{"formula": "methylated a-SiO2 representing SiOCH, with surface densities of 2.8 nm⁻² for Si-CH3 and 1.4 nm⁻² for OH", "case": "reaction O-[C3H9Si]* + Ru(EtCp)2 → O-Ru(EtCp)* + [C3H9Si]EtCp (Ru(EtCp)2 = bis(ethylcyclopentadienyl)ruthenium) at a full inhibitor layer of hexamethyldisilazane (bound by SiMe3(NHSiMe3) + H* → SiC3H9* + SiC3H11N; 0.7 per nm²), surface cell area 1.45 nm², p = 10 Pa", "xc": "transition-state theory on optB88-vdW//r²SCAN+rVV10", "remark": "not checked against measurements; from a constrained structure, not a true saddle; one patch of a glass that a learned potential made; the slab may have a lower form; with estimated vibrations", "base-10 logarithm of the unimolecular rate constant from the adsorbed state in s⁻¹ at 250 °C": -27.2}
{"formula": "bare ruthenium(0001)", "case": "reaction [C4H11O3P]* + Ru(dmbd)(CO)3 → [C4H11O3P]Ru(dmbd)(CO)2* + CO (Ru(dmbd)(CO)3 = tricarbonyl(2,3-dimethylbutadiene)ruthenium) at a full inhibitor layer of butylphosphonic acid (bound by BuPO3H2 → PC4H10O3* + ½ H2; 5.7 per nm²), surface cell area 1.57 nm², p = 10 Pa", "xc": "transition-state theory on optB88-vdW//r²SCAN+rVV10", "remark": "not checked against measurements; from a constrained structure, not a true saddle; the reference layer relaxed to a lower form; with estimated vibrations", "base-10 logarithm of the unimolecular rate constant from the adsorbed state in s⁻¹ at 250 °C": -56.5}
{"formula": "amorphous Si3N4 with 4.3 NH2 and 4.3 NH per nm²", "case": "reaction [C2H2N3]* + Hf(NMe2)4 → NMe2* + [C2H2N3]Hf(NMe2)3 (Hf(NMe2)4 = tetrakis(dimethylamido)hafnium) at a full inhibitor layer of 1,2,4-triazole (bound by triazole + NH2* → C2H2N3* + NH3; 3.4 per nm²), 1.16 nm² cell, gas at 10 Pa", "xc": "transition-state theory on rev-vdW-DF2//r²SCAN+rVV10", "remark": "not checked against measurements; its edge-sharing tetrahedra may be unusually reactive; one patch of a glass that a learned potential made; the slab has a lower form; with estimated vibrations", "base-10 logarithm of the unimolecular rate constant from the adsorbed state in s⁻¹ at 250 °C": -4.8}
{"formula": "amorphous HfO2 with 6.7×10¹⁴ OH/cm²", "case": "reaction Hf(NMe2)4 → HfC8H24N4(H)* (in which the surface's O-H bond parts, with what it took from the surface in brackets; Hf(NMe2)4 = tetrakis(dimethylamido)hafnium) at a full inhibitor layer of 3-hexyne (bound by hexyne + H* → C6H11*; 2.5 per nm²), surface cell area 1.19 nm², p = 10 Pa", "xc": "transition-state theory on rev-vdW-DF2//r²SCAN+rVV10", "remark": "not checked against measurements; one patch of a glass that a learned potential made; with estimated vibrations", "base-10 logarithm of the unimolecular rate constant from the adsorbed state in s⁻¹ at 250 °C": -0.2}